{"compound": "trigonal Ni₂SbTe", "space_group": "P3̄m1", "method": "r²SCAN", "energy of formation [eV per atom]": -0.20}
{"compound": "monoclinic Sc₂BaO", "space_group": "Pm", "method": "r²SCAN", "energy of formation [eV per atom]": -1.53}
{"compound": "hexagonal MoTi₂C₃", "space_group": "P6₃/mmc", "method": "r²SCAN", "energy of formation [eV per atom]": -0.76}
{"compound": "trigonal BSCl", "space_group": "P3̄m1", "method": "r2SCAN+D4", "energy of formation [eV per atom]": -0.72}
{"compound": "orthorhombic Ga₂ZnTa", "space_group": "Cmmm", "method": "GGA-PBEsol", "energy of formation [eV per atom]": -0.15}
{"compound": "monoclinic Ta₆B₄C₅", "space_group": "C2/m", "system": "spin-unpolarized", "method": "r²SCAN", "energy of formation [eV per atom]": -0.54}
{"compound": "hexagonal PrCsO₂", "space_group": "P6₃/mmc", "method": "r²SCAN", "energy of formation [eV per atom]": -2.71}
{"compound": "BaCHF2", "space_group": "P-1", "method": "r2SCAN+rVV10", "energy of formation [eV per atom]": -2.56}